First-principles data

Formula & Symmetry & Case & Theory & Remark & ΔH$_{f}$ [eV/atom] \\
\hline
Nb4Pd7Pt5 & Cm & - & DFT-PBEsol & - & -0.59 \\
monoclinic MoReS$_{2}$Se$_{2}$ & #6 & atomically thin sheet, 1-layer slab & DFT (LDA) & doubtful: it includes the strain energy of another functional's geometry & -0.57 \\
cubic Ti$_{3}$Fe & #223 & - & r²SCAN+rVV10 & doubtful: the cell's symmetry or starting geometry may have kept it from a lower structure & 0.12 \\
CaMnRuSi2 & I-4m2 & - & hybrid DFT (HSE06) & doubtful: it includes the strain energy of another functional's geometry & -0.55 \\
tetragonal ZrTa$_{2}$C$_{3}$ & #139 & - & DFT-PBEsol & - & -0.76 \\
monoclinic ScTi$_{3}$Co$_{2}$Ni$_{6}$ & #8 & - & SevenNet-l3i5 (machine-learned potential) & - & -0.41 \\
trigonal ScAu$_{2}$AgGa$_{2}$ & #164 & - & SOGGA & doubtful: it includes the strain energy of another functional's geometry & -0.48 \\
trigonal VSnGe & #153 & - & hybrid DFT (HSE06) & - & -0.01 \\
cubic WIr$_{3}$ & #221 & - & DFT (r2SCAN) & - & -0.29 \\
monoclinic Sc$_{4}$CN & #12 & - & hybrid DFT (HSE06) & doubtful: it includes the strain energy of another functional's geometry & -1.02 \\
orthorhombic Pd$_{6}$AuIn$_{5}$ & #71 & - & PET-MAD-S 1.6 (machine-learned potential) & - & -0.54 \\
monoclinic Ca$_{3}$Zn$_{2}$Ge$_{4}$ & #12 & - & r²SCAN+D3(BJ) & - & -0.58 \\
orthorhombic Sr$_{4}$Se$_{3}$Te & #47 & - & DFT (r2SCAN) & - & -2.27 \\
orthorhombic TaIr$_{2}$ & #65 & - & DFT (r2SCAN) & - & -0.72 \\
Cd2Ta2O7 & Fd-3m & - & DFT-PBEsol & - & -2.31 \\
ReW$_2$Mo$_2$S$_9$Te & Cm & - & r²SCAN+D3(BJ) & - & -0.81 \\